Q: What does PBEsol ΔSCF on r2SCAN+rVV10 geometries give for a Cl atom (bonded to Si of the surface) of reacted Cl2 (split into CH3Cl (with CH3 from the slab, with no bond to the surface) and Cl (on Si)) on amorphous SiO2 bearing 4.1 silicon-bound CH3 groups per square nanometer (coverage 0.69 × 10¹⁴ cm⁻²) (remark: its lab check passed, but had no case like this; one small patch, and a learned potential made the glass; other products may be lower)?
A: The Cl 2p3/2 core-level binding energy (CLBE, from the surface's pre-adsorption vacuum level, aligned to one measured peak) is 205.38 eV.

Q: What does HSE06 ΔSCF on r2SCAN+rVV10 geometries give for a Cl atom (in Cl4Mo; bonded to Mo; one of 4 alike) of the adsorbed product of the step O-H* + MoCl5 → O-MoCl4* + HCl on hydroxylated alpha-phase Al2O3 (0001) with 15.3 × 10¹⁴ bridging OH groups per cm² (coverage 0.73 × 10¹⁴ cm⁻²) (remark: its lab check passed, but had no case like this; the product may have lower forms)?
A: The Cl 2p3/2 core-level binding energy (CLBE, from the surface's pre-adsorption vacuum level, aligned to one measured peak) is 202.77 eV.

Task: estimate the r2SCAN ΔSCF on r2SCAN+rVV10 geometries result for a Cl atom (in Cl5W; bonded to W; Cl-W 2.32 Å) of reacted WCl6 (split into Cl5W (on Ir and O) and Cl (on Ir)) on Ir(111), with a quarter layer of O in fcc hollows (2×2) (coverage 0.98 per nm²) (remark: its lab check passed, but had no case like this; other products may be lower).
Answer: Cl 2p3/2 binding energy (referenced to the Fermi level, calibrated to one measured line) 197.69 eV

Task: estimate the RPBE ΔSCF on r2SCAN+rVV10 geometries result for a Cl atom (bonded to 3 Ru of the surface) of reacted SnCl4 (split into Cl3Sn (on O and Ru) and Cl (on Ru)) on Ru(0001), with a quarter layer of O in hcp hollows (2×2) (coverage 0.99 per nm²) (remark: its lab check passed, but had no case like this; other products may be lower).
Answer: Cl 2p3/2 binding energy (referenced to the Fermi level, calibrated to one measured line) 198.54 eV